crystal & space group & system & theory & remark & surface energy [J/m²] \\
\hline
LaPt2Ga(11-20) slab & P6_3/mmc, hexagonal & 10.9 Å slab & BEEF-vdW & doubtful: it includes the strain energy of another functional's geometry & 1.1 \\
YAgCu(110) slab & I4mm, tetragonal & 12.5 Å slab & r²SCAN & - & 1.1 \\
SrNiF4(010) slab & Cmc2_1, orthorhombic & 14.3 Å slab & HSE06 & not the ground state & 0.4 \\
Ni3GeSi2(001) slab & P2_1/m, monoclinic & 7.9 Å slab & r²SCAN & - & 1.8 \\
BaMn2Bi2(100) slab & I4/mmm, tetragonal & 9.1 Å slab & HSE12 & not the ground state; doubtful: it includes the strain energy of another functional's geometry & 0.8 \\
La5GaSe4(100) slab & I4/m, tetragonal & 19.2 Å slab & PBEsol & - & 0.9 \\
BeZn2STe2(10-10) slab & P6_3mc, hexagonal & 10.4 Å slab & PBEsol+D3 & doubtful: it includes the strain energy of another functional's geometry & 0.4 \\
Cs2MgCl4(100) slab & I4/mmm, tetragonal & 5.1 Å slab & HSE06 & - & 0.1 \\
Ta3MoGa2C2(11-20) slab & P3m1, trigonal & 6.2 Å slab & HISS+SOC & doubtful: it includes the strain energy of another functional's geometry & 2.8 \\
Y2Sc2AlN5(100) slab & C2/m, monoclinic & 18.8 Å slab & PBEsol & - & 2.9 \\
MgHfAs2(10-10) slab & R-3m, rhombohedral & 4.4 Å slab & r²SCAN & doubtful: it includes the strain energy of another functional's geometry & 1.0 \\
CoNiSi(110) slab & Pnma, orthorhombic & 5.9 Å slab & HSE06 & doubtful: it includes the strain energy of another functional's geometry & 1.1 \\
RuIn3(100) slab & P4_2/mnm, tetragonal & 14.0 Å slab & PET-OMat-S (machine-learned potential) & - & 1.3 \\
LaNi2Si2(100) slab & P4/nmm, tetragonal & 8.1 Å slab & r²SCAN+rVV10 & doubtful: it includes the strain energy of another functional's geometry & 1.6 \\
AuSbTe(110) slab & C2/c, monoclinic & 4.2 Å slab & r²SCAN+rVV10+SOC & doubtful: it includes the strain energy of another functional's geometry & 0.3 \\
RuB2(110) slab & Pmmn, orthorhombic & 4.9 Å slab & BLYP & doubtful: it includes the strain energy of another functional's geometry & 1.7 \\